Compound  Symmetry  System  Theory  Remark  Result
Bi₂CaS₄  -  neutral S vacancy (6-fold site) in a sheet, 28-atom simulation cell, with respect to the elemental phases  DFT-PBEsol  -  formation enthalpy 3.0 eV
Ba₃CdPb₂Sr₂Te₈  C2/m, no. 12  -  DFT (LDA)  doubtful  harmonic mean of the directional hole effective masses 0.474 m_0